Calculated properties

ZnSn3O4 [Pmm2, #25] was studied in r2SCAN, where its hole mass (harmonic mean over directions) equals 0.543 m_e.
w-indium(III) nitride (under biaxial strain of +3% in the (10-10) plane, other dimensions fixed) was studied in PBEsol, where its lowest optical phonon at the zone centre (negative if imaginary) equals 85.04 cm⁻¹.